Calculated properties

When a (100) slab of In4AlP2As3 (C2) (9.4 Å film) is calculated with SCAN, the computed smallest direct gap is 1.264 eV.

When YTi2S4I (P4/mmm) is calculated with MACE-MPA-0 (machine-learned potential) (remark: doubtful: it relaxed to a cell whose proportions differ from the given one's by over 8%), the lowest optical phonon at the zone centre (negative if imaginary) is 32.22 cm⁻¹.

We ran DFT-PBEsol on Y4Al2SnPbSi4 (P-1) and found that its mean distance from Pb to its 12 nearest neighbours is 3.125 Å.

When CoNi2PdSi8 (Pmm2) is calculated with DFT (LDA) (remark: doubtful: it includes the strain energy of another functional's geometry), the formation energy is -0.46 eV per atom.

When Mn2ZnAl (P4/mmm) is calculated with DFT-PBEsol, the net magnetic moment is 1.27 μB per atom.

When Rb3NbO8 (I-42m) is calculated with HSE06@PBE, the computed widest gap near the Fermi level is 5.098 eV and the computed gap between filled and empty levels is 5.098 eV.

When Fe5NiC2 (C2) is calculated with DFT-PBEsol, the formation energy is 0.02 eV per atom.

We ran PBE+D3(BJ) on Sb substituting for S (site 1 of 3) in Ta2PdS6 (C2/m) (1 in 18) and found that its substitution energy is 1.98 eV.

When a (001) slab of rock-salt PbSe (Fm-3m) (12.2 Å film) is calculated with WC, the computed smallest direct gap is 0.833 eV. Experimentally, bulk PbSe (rocksalt, Fm-3m) has a smallest direct gap of 0.29 eV (300 K).

We ran DFT-PBEsol on a (010) slab of TaWSi4 (Cmmm) (16.0 Å film) and found that its mean distance to the nearest neighbour is 2.581 Å, its distance between the film's outermost nuclei is 14.37 Å and its shortest distance between two atoms is 2.534 Å.

When a (100) slab of RhCo (Pmmn) (7.8 Å film) is calculated with SevenNet-0 (machine-learned potential), the surface energy is 2.09 J/m².

When Y on the Ca site in α-CaH2 (1 in 8) is calculated with DFT-PBE, the substitution energy is 0.47 eV.